DFT results

Within rev-vdW-DF2//r2SCAN+rVV10, the reaction O-SiMe3* + TiCl4 → O-TiCl3* + SiMe3Cl (inhibitor's displacement; following O-H* + SiMe3(NMe2) → O-SiMe3* + HNMe2; the grafted Si is bonded to one O of the surface) on hydroxylated α-Al2O3(0001), with 15.3 bridging OH per nm² (1.37 nm² cell) (remark: not checked against measurements; other bonds change too) is found to have an E(separated products) − E(separated reactants) of 0.37 eV, a reaction energy ΔE, separated reactants → adsorbed products (before desorption) of -0.24 eV and a product desorption energy of 0.61 eV.
The reaction AlEt3 → AlC4H9* + C2H5* + H* (in which further bonds part too; AlEt3 = triethylaluminium) on clean (0001) surface of ruthenium (surface cell area 1.01 nm²) was studied in r2SCAN+rVV10 (remark: not checked against measurements), where its reaction energy before product desorption, relative to the separated reactants equals -3.77 eV.
The reaction SiH2Cl* → SiH* + HCl(g) (elimination from an adsorbed fragment; the group's Cl leaves with one of its own H atoms) at the two atoms of one dimer (Ge-SiH2Cl and Ge-H) on otherwise H-terminated Si(001)-(2×1) (2.36 nm² supercell) was studied in ωB97M-V//r2SCAN+rVV10 (remark: not checked against measurements), where its ΔE_rxn (separated products) equals 2.84 eV, its ΔEr to the adsorbed product state, prior to desorption equals 2.65 eV and its product desorption energy equals 0.20 eV.
Within optB88-vdW//rev-vdW-DF2, the reaction CH* → C* + H* on Ir(211) (remark: not checked against measurements) is found to have a ΔE of reaction with adsorbates at infinite separation of 0.09 eV.
The reaction HfCpCl3 → Hf(C5H5)Cl2* + Cl* (HfCpCl3 = trichloro(cyclopentadienyl)hafnium) at a full inhibitor layer of butanethiol (bound by BuSH → C4H9* + S* + ½ H2; 2.7 per nm²) on clean (110) surface of tungsten (surface cell area 1.48 nm²) was studied in r2SCAN+rVV10 (remark: not checked against measurements; the inhibitors move aside, over an unknown barrier), where its reaction energy before product desorption, relative to the separated reactants equals 0.20 eV.
Within r2SCAN+rVV10//rev-vdW-DF2, the surface reaction NH(ads) → H(ads) + N(ads) on Ni/Si-terminated NiSi(111) (remark: not checked against measurements) is found to have a ΔE of reaction with adsorbates at infinite separation of 0.15 eV.
Within ωB97M-V//r2SCAN+rVV10, the reaction O-H* + SiH(NMe2)3 → O-SiH(NMe2)2* + HNMe2 (SiH(NMe2)3 = tris(dimethylamino)silane) at a full inhibitor layer of (dimethylamino)trimethylsilane (bound by SiMe3(NMe2) + H* → SiC3H9* + C2H7N; 2.8 per nm²), less one molecule per cell, on amorphous SiO2 with 4.1×10¹⁴ OH/cm² (surface cell area 1.45 nm²) (remark: not checked against measurements; one patch of a glass that a learned potential made; the by-product is still bonded; the slab has a lower form) is found to have a ΔE (separated reactants → intermediate with by-product still attached) of -0.15 eV.
the reaction SiBrCl2* → SiBrCl* + Cl* on Si-terminated tetragonal MoSi2(112) was studied in rev-vdW-DF2 (remark: not checked against measurements), where its ΔE of reaction with adsorbates at infinite separation equals -0.34 eV.
Within rev-vdW-DF2, the reaction AlI* → Al* + I* on the Al/Sc-terminated Al3Sc(111) surface (remark: this method puts whole depositions too far uphill) is found to have a ΔE of reaction with adsorbates at infinite separation of -0.26 eV.
HCOOH(ads) → COOH(ads) + H(ads) on the Mo(321) surface was studied in rev-vdW-DF2 (remark: not checked against measurements), where its ΔE of reaction with adsorbates at infinite separation equals -0.60 eV.
Within RPBE//rev-vdW-DF2, splitting of CH3CCHCCH3* into CH3CCH* + CH3C* on the mixed aluminum/nickel-terminated NiAl(110) surface (remark: not checked against measurements) is found to have a ΔE of reaction with adsorbates at infinite separation of -0.40 eV.
the decomposition of chemisorbed or physisorbed AlH2(CH3) to surface-bound AlH(CH3) and H on Al/Ir-terminated IrAl(110) was studied in rev-vdW-DF2 (remark: this method puts whole depositions too far uphill; a bond is so stretched that an adsorbate may be little more than its pieces), where its ΔE of reaction with adsorbates at infinite separation equals -0.21 eV.
splitting of CH3C(CH)NCCHN* into CH3C(CH)NC* + HCN* on the mixed cobalt/silicon-terminated CoSi(100) surface was studied in r2SCAN+rVV10//rev-vdW-DF2 (remark: not checked against measurements; the slab's lower magnetic state isn't used), where its ΔE of reaction with adsorbates at infinite separation equals 0.21 eV.
Within HSE06-D3(BJ)//r2SCAN+rVV10, the reaction Hf(NMe2)4 → HfC8H24N4(H)* (in which the surface's O-H bond parts, with what it took from the surface in brackets; Hf(NMe2)4 = tetrakis(dimethylamido)hafnium) at a full inhibitor layer of hexamethyldisilazane (bound by SiMe3(NHSiMe3) + H* → SiC3H9* + SiC3H11N; 2.5 per nm²), less one molecule per cell, on amorphous HfO2 with 6.7×10¹⁴ OH/cm² (surface cell area 1.19 nm²) (remark: not checked against measurements; a product has no bond to the surface, and might desorb; one patch of a glass that a learned potential made) is found to have a reaction energy before product desorption, relative to the separated reactants of -1.16 eV.
Within rev-vdW-DF2//r2SCAN+rVV10, the etch step (*Ge)2SiF2 + F(g) → (*Ge)SiF3 + *Ge• (F• breaking the Si-Ge back bond, from the Si side; once the site has reacted with 1 F2; Ge in place of three of the site's Si neighbours) on Si(100)-(2×1), with one F on each dimer atom (1.18 nm² cell) (remark: not checked against measurements; its electronic state is in doubt; the path was followed in a higher electronic state) is found to have an energy of reaction, separated reactants to product of -4.30 eV.
splitting of chemisorbed SiClCH3 into adsorbed SiCH3 and a chlorine adatom on Si-terminated Mo3Si(110) was studied in RPBE//rev-vdW-DF2 (remark: not checked against measurements), where its ΔE of reaction with adsorbates at infinite separation equals -0.03 eV.